| Compound | Space group | Theory | V/N [A^3/atom] |
|---|---|---|---|
| triclinic Cu2GaAlSeS3 | P1, triclinic | PET-OMat-S (machine-learned potential) | 19.7 |